Task: estimate the r2SCAN result for the (101) face of Cd$_2$P$_2$Ra (I4/mmm) (12.2 Å thick film).
Answer: electron affinity χ 3.71 eV

Task: estimate the r2SCAN result for the (010) face of Al$_2$Ga$_3$NP$_4$ (Cm) (7.5 Å thick film).
Answer: electron affinity χ 3.93 eV

Task: estimate the r2SCAN+rVV10 result for the (010) face of GeMn$_2$O$_4$ (Pbam) (4.6 Å thick film) (remark: not the ground state).
Answer: electron affinity χ 3.57 eV

Task: estimate the HSE06 result for the (10-10) surface of LaYP2 (R-3m) (10.6 Å film).
Answer: electron affinity χ 3.17 eV

Task: estimate the rVV10 result for a 2D form of Hf$_2$S$_{10}$Sn$_2$Zr (Cm) (1-layer slab).
Answer: electron affinity χ 5.96 eV

Q: What does rev-vdW-DF2 give for a 2D form of S$_3$Sn$_2$Te (C2/m) (1-layer slab)?
A: The electron affinity χ is 5.56 eV.

Task: estimate the WC result for the (001) face of CaO$_6$V$_2$ (C2/c) (11.1 Å thick film).
Answer: electron affinity χ 4.05 eV

Q: What does HSE12 give for a film with its surfaces parallel to the (110) planes of KNa$_2$P (slab thickness of about 8 Å, indexed in the ordered cell, Na atoms nearest the surface replaced with Li)?
A: The electron affinity χ is 2.53 eV.